Calculated properties

At the DFT-PBEsol level, the amorphous phase of Co35Mo65 (melt-quenched, ferromagnetic initial moments) (remark: a learned potential made the glass) shows a separation of the closest pair of Co atoms of 2.22 angstrom, a smallest distance between cobalt and molybdenum atoms of 2.26 angstrom and a separation of the closest pair of Mo atoms of 2.36 angstrom.